PBEsol+SOC run on HfNbMn2(110) (P4/mmm), 4.3 Å slab finished: work function Φ = 4.18 eV